DFT results

Crystal, Theory, Remark, Result
single adatom of Ta at a step of type A (square microfacet) on Cu(111), r2SCAN+rVV10, "this method missed its lab check on barriers; the adatom is metastable, as it's lower once it enters or rearranges the surface; functionals disagree on its spin", "activation energy for adatom hopping on the upper terrace 0.079 eV; diffusion barrier for hopping along the lower step edge 0.308 eV; descent saddle-point energy for the hop mechanism, relative to the upper-edge adsorption site 1.077 eV; Ehrlich–Schwoebel barrier for hopping (step-descent saddle energy minus terrace saddle energy) 1.044 eV; E_ex for descent of the step (from the upper edge) 0.037 eV; ES barrier for descent by exchange, E_saddle(step) − E_saddle(terrace) 0.004 eV"
single Bi atom adsorbed at a close-packed step of V(110), RPBE, "the same calculation in r2SCAN+rVV10 missed its lab check on barriers; the adatom is metastable, as it's lower once it enters or rearranges the surface", "activation energy for adatom hopping on the upper terrace 0.112 eV; diffusion barrier for hopping along the lower step edge 0.295 eV; descent saddle-point energy for the hop mechanism, relative to the upper-edge adsorption site 0.907 eV; Ehrlich–Schwoebel barrier for hopping (step-descent saddle energy minus terrace saddle energy) 0.853 eV"
a single Ni adatom at an A step (with a square microfacet) of Os(0001), RPBE, the same calculation in r2SCAN+rVV10 missed its lab check on barriers, "activation energy for adatom hopping on the upper terrace 0.347 eV; diffusion barrier for hopping along the lower step edge 0.851 eV; descent saddle-point energy for the hop mechanism, relative to the upper-edge adsorption site 0.452 eV; Ehrlich–Schwoebel barrier for hopping (step-descent saddle energy minus terrace saddle energy) 0.001 eV"
a single Ag adatom at a B step (with a triangular microfacet) of Ir(111), DFT (PBEsol), the same calculation in r2SCAN+rVV10 missed its lab check on barriers, "activation energy for adatom hopping on the upper terrace 0.119 eV; diffusion barrier for hopping along the lower step edge 0.462 eV; descent saddle-point energy for the hop mechanism, relative to the upper-edge adsorption site 0.352 eV; Ehrlich–Schwoebel barrier for hopping (step-descent saddle energy minus terrace saddle energy) 0.190 eV"
isolated Pt atom adsorbed at the B-type ledge of Ru(0001) (triangular microfacet geometry), RPBE, the same calculation in r2SCAN+rVV10 missed its lab check on barriers, "activation energy for adatom hopping on the upper terrace 0.292 eV; diffusion barrier for hopping along the lower step edge 0.614 eV; descent saddle-point energy for the hop mechanism, relative to the upper-edge adsorption site 0.330 eV; Ehrlich–Schwoebel barrier for hopping (step-descent saddle energy minus terrace saddle energy) 0.061 eV; E_ex for descent of the step (from the upper edge) 0.884 eV; ES barrier for descent by exchange, E_saddle(step) − E_saddle(terrace) 0.615 eV"
single Bi atom adsorbed at a close-packed step of Rh(100), DFT (PBEsol), the same calculation in r2SCAN+rVV10 missed its lab check on barriers, "activation energy for adatom hopping on the upper terrace 0.892 eV; diffusion barrier for hopping along the lower step edge 0.504 eV; descent saddle-point energy for the hop mechanism, relative to the upper-edge adsorption site 1.299 eV; Ehrlich–Schwoebel barrier for hopping (step-descent saddle energy minus terrace saddle energy) 0.466 eV; E_ex for descent of the step (from the upper edge) 1.611 eV; ES barrier for descent by exchange, E_saddle(step) − E_saddle(terrace) 0.778 eV"
single adatom of Sb at a step of type A (square microfacet) on Ni(111), r2SCAN+rVV10, this method missed its lab check on barriers, "activation energy for adatom hopping on the upper terrace 0.140 eV; diffusion barrier for hopping along the lower step edge 0.377 eV; descent saddle-point energy for the hop mechanism, relative to the upper-edge adsorption site 0.570 eV; Ehrlich–Schwoebel barrier for hopping (step-descent saddle energy minus terrace saddle energy) 0.562 eV; E_ex for descent of the step (from the upper edge) 0.371 eV; ES barrier for descent by exchange, E_saddle(step) − E_saddle(terrace) 0.362 eV"
a single Zr adatom at a close-packed step of Pt(100), DFT (PBEsol), "the same calculation in r2SCAN+rVV10 missed its lab check on barriers; the adatom is metastable, as it's lower once it enters or rearranges the surface", "activation energy for adatom hopping on the upper terrace 1.411 eV; diffusion barrier for hopping along the lower step edge 0.844 eV; descent saddle-point energy for the hop mechanism, relative to the upper-edge adsorption site 1.770 eV; Ehrlich–Schwoebel barrier for hopping (step-descent saddle energy minus terrace saddle energy) 0.679 eV; E_ex for descent of the step (from the upper edge) 0.548 eV; ES barrier for descent by exchange, E_saddle(step) − E_saddle(terrace) -0.543 eV"